DFT results

According to rVV10, a 2D slab of Zr2WTiTe8 in C2/m, #12 (2L) has an average nearest-neighbor distance ⟨dNN⟩ of 2.824 Å, an out-of-plane distance between the outermost atoms of 10.50 Å and an average spacing between neighboring layers of 6.781 Å.
At the r2SCAN level, the (001) surface of YPt4Ge in Pmma, #51 (6.8 Å thick film) shows an average nearest-neighbor distance ⟨dNN⟩ of 2.608 Å, a slab thickness between the outermost nuclei of 4.841 Å and a shortest interatomic distance d_min of 2.479 Å.
At the PBEsol level, a film, in (010) orientation, of Pd5Ag (thickness ~12 Å, Ni replacing the outermost Pd atoms) shows an average nearest-neighbor distance ⟨dNN⟩ of 2.610 Å, an out-of-plane distance between the outermost atoms of 9.263 Å and a nearest-neighbour distance from a substitution site to the rest of the slab of 2.529 Å.
At the HSE06 level, the (001) surface of K2OsBr6 in C2/m, #12 (5.9 Å thick film) shows an average nearest-neighbor distance ⟨dNN⟩ of 2.680 Å, a slab thickness between the outermost nuclei of 3.148 Å and a shortest interatomic distance d_min of 2.466 Å.
According to r2SCAN, the (100) surface of MnIr2Ni6 in P-1, #2 (8.6 Å thick film) (remark: not the ground state) has an average nearest-neighbor distance ⟨dNN⟩ of 2.437 Å, a slab thickness between the outermost nuclei of 7.911 Å and a shortest interatomic distance d_min of 2.376 Å.
At the HSE06 level, the (010) surface of VGaO3 in Cmcm, #63 (6.0 Å thick film) (remark: not the ground state) shows an average nearest-neighbor distance ⟨dNN⟩ of 1.837 Å, a slab thickness between the outermost nuclei of 4.235 Å and a shortest interatomic distance d_min of 1.796 Å.
At the r2SCAN level, the (10-11) surface of Pd2NiSn4 in R-3m, #166 (14.4 Å thick film) shows an average nearest-neighbor distance ⟨dNN⟩ of 2.626 Å, a slab thickness between the outermost nuclei of 12.82 Å and a shortest interatomic distance d_min of 2.543 Å.
At the HSE06 level, the (100) surface of Ca2MgS3 in Immm, #71 (11.6 Å thick film) shows an average nearest-neighbor distance ⟨dNN⟩ of 2.604 Å, a slab thickness between the outermost nuclei of 9.908 Å and a shortest interatomic distance d_min of 2.406 Å.
According to PBEsol, the (0001) surface of Ti6Ta2Mo in P-3 (5.6 Å film) (remark: doubtful: the cells may differ in a second way, such as a distortion that only some of them made, so their differences needn't come from the stated change) has an average nearest-neighbor distance ⟨dNN⟩ of 2.586 Å and a shortest interatomic distance d_min of 2.477 Å.
According to r2SCAN, the (100) surface of Cu2GeSe2Te in Imm2, #44 (4.0 Å thick film) has an average nearest-neighbor distance ⟨dNN⟩ of 2.361 Å, a slab thickness between the outermost nuclei of 2.509 Å and a shortest interatomic distance d_min of 2.327 Å.
At the r2SCAN level, the (001) surface of AuSn2 in C2/c (6.4 Å film) shows an average nearest-neighbor distance ⟨dNN⟩ of 2.774 Å, a slab thickness between the outermost nuclei of 5.202 Å and a shortest interatomic distance d_min of 2.726 Å.
At the r2SCAN level, the (110) surface of MgTiIrGa in F-43m (19.7 Å film) shows an average nearest-neighbor distance ⟨dNN⟩ of 2.632 Å, a slab thickness between the outermost nuclei of 19.28 Å and a shortest interatomic distance d_min of 2.511 Å.